tetragonal HoTa4C5 (space group I4/m) was studied in GGA-PBE (remark: 4f levels left out), where its calculated band gap equals 0.00 eV.